MgSbSe2I (space group C2/m), (100) surface, 13.2 Å film by hybrid DFT (HSE06) → calculated lowest direct band-gap energy E_dir 1.660 eV
LiAuS2(100) (space group C2/m), 16.8 Å thick film by AM05 → EA 5.58 eV
pyrite-type PdN2 (space group Pa-3), S substituting for N, 1 in 32 by MACE-MPA-0 (machine-learned potential) → substitutional energy -0.12 eV
Sc2PdZn5 (space group P2_1/m) by DFT (r2SCAN) → density of states within about 0.4 eV of the Fermi energy 0.420 states/eV per atom
AgAl (space group P4/mmm), (100) surface, 7.1 Å film by r2SCAN+SOC → E_vac − E_F 3.85 eV
YNi3 (space group C2/m), Lu(Y) (16-fold site), substitution level 1/9 by hybrid DFT (HSE06) (remark: doubtful) → substitutional energy -0.13 eV
Sr5CaAs4P2 (space group Amm2) by DFT (PBEsol) → volume per atom 28.4 Å3/atom
beta-RbCrCl3 (space group C2/m) by hybrid DFT (HSE06) (remark: not the ground state) → volume per atom 28.4 Å3/atom
Sr2TcO4(001) (space group I4/mmm), 19.2 Å thick film by r2SCAN+rVV10 (remark: doubtful: it includes the strain energy of another functional's geometry) → surface formation energy 0.99 J m⁻²
Y3FeAg, (010) surface slab, around 8 Å in thickness, indices relative to the ordered structure's axes, outermost Ag exchanged for Cu by DFT (PBEsol) → E_vac − E_F 2.93 eV
VMo4 (space group C2/m) by rMS-RPBEl (remark: doubtful: it includes the strain energy of another functional's geometry) → E_f -0.09 eV per atom
AuGaSe2 (space group P4_2/m), neutral V(Ga), relative to the pure elements, supercell of 32 atoms by DFT (PBEsol) → defect formation enthalpy ΔH_f 3.20 eV